DFT results

* unsaturated bond on a Si atom bonded to three other Si atoms, close to the interface of SiO₂ on Si(001), 0.7 Å into the Si from interface 2, total charge +1, reaction: Si-H → bare Si + H in a nearby bond: DFT-r2SCAN (remark: one path at one site in one model; the same calculation in HSE06 missed its lab check) ΔETS vs. neutral passivated site and a hole at the Si valence band maximum 2.29 eV